- cubic Ce₃Au₃Bi₄ in I4̄3d: r2SCAN+rVV10 electron effective mass for density of states calculations 1.0 mₑ, conduction band effective density of states Nc at 300 K 2.5e+19 cm⁻³, ΔE to next CB (same spin) 0.00 eV, hole effective mass 4.7 mₑ, hole density-of-states effective mass 8.3 mₑ, valence-band effective DOS at 300 K 6.1e+20 cm⁻³